Compound; System; Functional; Remark; Result
Ga2O3 in the amorphous phase; O atom (of those within 4 Å) whose 1s level changes most at an O vacancy (charge 0); r2SCAN with a full core hole; "such values missed their lab check; a learned potential made the glass; some sites include a lasting rearrangement of the glass"; "first-moment (centroid) shift ΔE of the O K-edge absorption versus the same atom in the defect-free host, mean for 17 sites -0.10 eV; shift of the intensity-weighted mean energy of the oxygen K-edge absorption from the same atom's defect-free value, minimum over 17 sites -0.51 eV; change in centroid energy of an atom's O K-edge absorption on introducing the defect, highest of 17 sites 0.31 eV; site-to-site variation in the centroid shift of the oxygen K-edge absorption spectrum (1σ, 17 sites) 0.21 eV; shift of the centroid of the O K-edge absorption (relative to the same atom without the defect, mean over the 12 sites where it's bonded to 3 Ga) -0.07 eV; shift of the centroid of the O K-edge absorption (relative to the same atom without the defect, mean over the 3 sites where it's bonded to 4 Ga) -0.09 eV"
amorphous In-Ga-Zn oxide (In:Ga:Zn = 3:1:2); O atom (of those within 4 Å) whose 1s level changes most at an O vacancy (charge 0); LAK with a full core hole on r2SCAN geometries; "such values missed their lab check; a learned potential made the glass; some sites may ionize in a larger cell; some sites include a lasting rearrangement of the glass"; "first-moment (centroid) shift ΔE of the O K-edge absorption versus the same atom in the defect-free host, mean for 14 sites -0.08 eV; shift of the intensity-weighted mean energy of the oxygen K-edge absorption from the same atom's defect-free value, minimum over 14 sites -0.43 eV; change in centroid energy of an atom's O K-edge absorption on introducing the defect, highest of 14 sites 0.37 eV; site-to-site variation in the centroid shift of the oxygen K-edge absorption spectrum (1σ, 14 sites) 0.24 eV"